{"compound": "AsIn3NP", "space_group": "P3m1, #156", "method": "r²SCAN", "electronic density of states near the Fermi level (within about 0.2 eV) [states/eV per atom]": 0.094, "G_VRH [GPa]": 29.21, "E_VRH [GPa]": 77.42, "second-order elastic constant C11 [GPa]": 112.3, "second-order elastic constant C12 [GPa]": 52.76, "second-order elastic constant C13 [GPa]": 47.12}
{"compound": "BaO2SSn", "space_group": "P4/mmm, #123", "method": "GGA-PBEsol", "remark": "doubtful", "electronic density of states near the Fermi level (within about 0.2 eV) [states/eV per atom]": 0.097}
{"compound": "CaO3W", "space_group": "Pm-3m, #221", "system": "external pressure of 6 GPa", "method": "GGA-PBEsol", "electronic density of states near the Fermi level (within about 0.2 eV) [states/eV per atom]": 0.308}
{"compound": "AgCuInNi3", "space_group": "P-6m2, #187", "system": "external pressure of 10 GPa", "method": "GGA-PBEsol", "electronic density of states near the Fermi level (within about 0.2 eV) [states/eV per atom]": 0.599}
{"compound": "H2LaNiSn", "space_group": "P63/mmc, #194", "system": "+1.5% axial strain in the [0001] direction", "method": "r²SCAN", "electronic density of states near the Fermi level (within about 0.2 eV) [states/eV per atom]": 0.342, "ΔE vs. the undeformed cell [meV per atom]": 0.964, "σ (uniaxial, tension positive) [GPa]": 1.263}
{"compound": "Ti2InN", "space_group": "P63/mmc", "system": "-2.25% uniaxial strain along [11-20], other dimensions held", "method": "r²SCAN", "electronic density of states near the Fermi level (within about 0.2 eV) [states/eV per atom]": 0.486, "ΔE vs. the undeformed cell [meV per atom]": 6.750, "σ (uniaxial, tension positive) [GPa]": -6.860}
{"compound": "CdS2Sn", "space_group": "P4mm, #99", "method": "LDA (VWN)", "remark": "doubtful", "electronic density of states near the Fermi level (within about 0.2 eV) [states/eV per atom]": 0.148}
{"compound": "rock-salt SiC", "space_group": "Fm-3m", "method": "r²SCAN", "electronic density of states near the Fermi level (within about 0.2 eV) [states/eV per atom]": 0.115}
{"compound": "NbWMoS6", "space_group": "Cm", "system": "+2% biaxial strain in the (100) plane, other dimensions held", "method": "optB86b-vdW", "electronic density of states near the Fermi level (within about 0.2 eV) [states/eV per atom]": 0.317}
{"compound": "BaCd3O4", "space_group": "Pm-3m, #221", "method": "WC", "electronic density of states near the Fermi level (within about 0.2 eV) [states/eV per atom]": 0.147}
{"compound": "β-brass (CuZn)", "space_group": "Pm-3m", "system": "-3.6% biaxial strain in the (110) plane, other dimensions held", "method": "WC", "electronic density of states near the Fermi level (within about 0.2 eV) [states/eV per atom]": 0.235, "mean Fermi velocity ⟨vF⟩ [10⁵ m/s]": 13.14}
{"compound": "CFeMn2Sn", "space_group": "P4/mmm, #123", "method": "r²SCAN", "electronic density of states near the Fermi level (within about 0.2 eV) [states/eV per atom]": 0.517, "electron spin polarization in an energy window around EF [%]": -3.50, "largest local magnetic moment (spin contribution) [μB]": 3.517}